crystal	symmetry	system	method	remark	result
Ag5CuSn2	P21/m	Bi substituting for Sn (next to 11 Ag and 1 Cu), 12.5% Bi	PBEsol	doubtful	DOS near E_F (about ±0.4 eV) 0.277 states/eV per atom
CoNiF4	Cmmm, #65	Cr_Co, 1 in 4	LDA	-	DOS near E_F (about ±0.4 eV) 0.765 states/eV per atom; degree of spin polarisation around E_F -25.90 %; net spin magnetisation per cell 4.637 μ_B; highest spin moment of any atom 2.910 μ_B
ordered W0.5Mo0.5SiC2	P3m1, #156	neutral v_C (next to 3 Mo and 1 Si), 32-atom cell	LDA	-	DOS near E_F (about ±0.4 eV) 0.322 states/eV per atom
ordered Ge0.5SiSn0.5C	P3m1, #156	neutral H_i, 24-atom cell	PBEsol	-	DOS near E_F (about ±0.4 eV) 0.091 states/eV per atom